DFT results

Task: estimate the HSE06-D3(BJ)//r²SCAN+rVV10 result for the etch step (*NH)SiF3 + HCl(g) → *NH2 + SiClF3(g) (HCl breaking the last Si-N back bond) on α-cristobalite SiO₂(101) surface with 4.9 single silanols/nm² (1.63 nm² surface cell) (remark: not checked against measurements; the reference surface relaxed to a lower form).
Answer: energy of adsorption before reaction (negative = favourable) -0.41 eV, energy of reaction for infinitely separated reactants and products 0.04 eV, energy change on forming the adsorbed products from the separated reactants -0.28 eV and desorption energy E_des of the volatile product 0.32 eV

Q: What does HSE06-D3(BJ)//r²SCAN+rVV10 give for the etch step (*Si)3Si• + PF5(g) → (*Si)3SiF + PF4(g) (the dangling bond taking F from PF5) on Si(111):F with one F per top Si (1.15 nm² surface cell) (remark: not checked against measurements; a structure isn't fully relaxed)?
A: The adsorption energy of the reactant in the initial state, negative when bound is -0.24 eV, the reaction energy at infinite separation of both reactants and products is -0.05 eV and the energy of the adsorbed product state with respect to the separated reactants is -0.23 eV.

Q: What does HSE06-D3(BJ)//r²SCAN+rVV10 give for the ligand transfer F* + Hacac → acac* + HF, which hands acac to a top Si atom (originally bonded to 3 N and 1 F) on β-Si3N4(0001) with 6.0 F and 6.0 NH per nm² (1.50 nm² cell) (remark: not checked against measurements)?
A: The adsorption energy of the reactant in the initial state, negative when bound is -0.54 eV, the reaction energy at infinite separation of both reactants and products is 0.48 eV, the energy of the adsorbed product state with respect to the separated reactants is 0.29 eV and the ΔE_des of the gaseous product is 0.19 eV.

Task: estimate the HSE06-D3(BJ)//r²SCAN+rVV10 result for the reaction Si-H* + WF6 → Si-WF5* + HF (ligand exchange on a hydrogen-ended surface) on 4H-SiC(0001) fully terminated by H on the top-layer Si atoms, one per atom (0.98 nm² supercell) (remark: not checked against measurements; on the hexagonally stacked one of this polytype's two terraces).
Answer: pre-reaction adsorption energy (negative = energetically favorable) -0.32 eV, energy of reaction ΔEr (reactants and products both separated) 1.81 eV, pre-desorption reaction energy E_rxn (vs. separated reactants) 2.14 eV and volatile by-product desorption energy -0.32 eV

Task: estimate the rev-vdW-DF2//r²SCAN+rVV10 result for the reaction O-H* + NbF5 → O-NbF4* + HF (first ligand exchange) on hydroxylated α-Al₂O₃(0001), with 15.3 bridging OH per nm² (1.37 nm² supercell) (remark: not checked against measurements; includes a rearrangement of the surface; other bonds change too).
Answer: pre-reaction adsorption energy (negative = energetically favorable) -1.72 eV

Task: estimate the rev-vdW-DF2//r²SCAN+rVV10 result for the reaction Ga(CH3)3(g) + NH2* → NH(Ga(CH3)2)* + CH4(g) (exchange with a surface group; the two bonds swap partners) at a surface In atom on otherwise clean InN(10-10) (a neighbouring N bears H, 1.61 nm² cell) (remark: not checked against measurements; the surface rearranged as it relaxed).
Answer: ΔE_ads before reaction (negative if bound) -1.62 eV, E_rxn (separated products vs. separated reactants) -0.92 eV, pre-desorption reaction energy, from separated reactants to adsorbed products -1.00 eV and energy of desorption of the gaseous product 0.09 eV

Q: What does rev-vdW-DF2//r²SCAN+rVV10 give for the etch step (*Ge)(*Si)GeCl2 + Cl(g) → (*Si)GeCl3 + *Ge• (Cl• breaking the Ge-Ge back bond; once the site has reacted with 1 Cl2) on Si0.5Ge0.5(100)-(2×1), with one Cl on each dimer atom (at a site where one Ge atom starts bonded to Cl at 2.18, Cl at 2.27, Si at 2.44, Ge at 2.53 Å, 1.22 nm² cell) (remark: not checked against measurements; includes the strain of a crowded layer; one random arrangement of the alloy; without the halogen atom's spin-orbit coupling)?
A: The adsorption energy of the reactant in the initial state, negative when bound is -0.54 eV and the reaction energy referenced to the separated reactants is -1.94 eV.

Task: estimate the RPBE//r²SCAN+rVV10 result for the etch step (*Ge)SiBr3 + HF(g) → *GeH + SiBr3F(g) (HF breaking the last Si-Ge back bond) on Ge(111), with one H on each top Ge atom (1.25 nm² cell) (remark: not checked against measurements).
Answer: energy of adsorption before reaction (negative = favourable) 0.00 eV, energy of reaction for infinitely separated reactants and products -1.24 eV, energy change on forming the adsorbed products from the separated reactants -1.07 eV and desorption energy E_des of the volatile product -0.18 eV